Calculated properties

At the DFT-r2SCAN level, Al1 Cu3 Pd4 (I4/mmm, #139) shows a mean Bader effective charge Q_B of Pd of -0.64 e, a mean Bader effective charge Q_B of Cu of 0.21 e and a mean Bader effective charge Q_B of Al of 1.92 e.
At the DFT-r2SCAN level, Nb1 O6 Os1 Rb1 (Cm, #8) shows an energy above hull (E_hull) of 21 meV per atom, an energy of cohesion of 5.60 eV per atom, a ρ_calc of 5.61 g/cm³ and a formation energy with SOC of -2.008 eV per atom.
According to DFT-r2SCAN, YZrZn10 (Pmmm) has a n(Y 4d) per atom summed over filled states of 2.8, a mean energy of the filled yttrium 4d states measured from the Fermi level of -2.26 eV, a n(Zr 4d) per atom summed over filled states of 3.8, a mean energy of the filled zirconium 4d states measured from the Fermi level of -1.78 eV, a n(Zn 3d) per atom summed over filled states of 10 and a mean energy of the filled zinc 3d states measured from the Fermi level of -7.83 eV.
According to DFT-HSE06, BaSrLa4O8 (Pmc21) has a calculated direct band gap of 4.67 eV and a bandgap calculated with spin–orbit coupling (SOC) of 4.56 eV.